First-principles data

Within optB88-vdW//rev-vdW-DF2, the reaction Ru(Me-amd)* + H* → Ru* + HMe-amd* on Ru(10-11) (HMe-amd: N,N'-dimethylacetamidine, Me-amd: N,N'-dimethylacetamidinate) (remark: the same calculation in rev-vdW-DF2 missed its lab check; the saddle is only one stage's, and another may be higher; DFT didn't follow the whole path) is found to have an E_TS − E_IS, with the reactants adsorbed separately as the initial state of 1.62 eV.
Within transition-state theory on ωB97M-V//r²SCAN+rVV10, MoO2Cl2 adsorbed on AlN(0001) surface terminated by NH2 on three quarters of the top Al and by NH3 on the remaining quarter (surface cell area 1.00 nm², p = 10 Pa) (remark: not checked against measurements; includes a surface proton's move; the polar slab has an unscreened field) is found to have a log10 of the equilibrium site occupancy (fraction of sites) by the intact molecule at 250 °C, neglecting reactions of -9.5.
an In dangling bond with two P and one O back bonds near the interface between Al2O3 and In-terminated InP(001) (0.4 Å into the InP from interface 1, its upper cation-terminated (001) face against Al2O3) was studied in HSE06 (remark: one site in one model), where its total spin magnetization in charge state +1 equals 0.00 μ_B, its shortest bond distance from the In atom, to a neighbouring O, charge state +1 equals 2.072 angstrom and its IAO charge of the In atom, charge state +1 equals 0.74 e.
Within r²SCAN+rVV10//rev-vdW-DF2, the reaction Ru(acac)3(g) → Ru(s) + 27/4 C(s) + 3 CO2(g) + 21/4 CH4(g) (acac: acetylacetonate) (remark: this method missed its lab check, putting depositions too far uphill) is found to have an electronic energy change of the reaction, ΔE of -4.12 eV, a ΔG at 200 °C with each gas at 1 bar of -9.11 eV, a ΔG at 300 °C with each gas at 1 bar of -10.05 eV and a ΔG at 400 °C with each gas at 1 bar of -10.97 eV.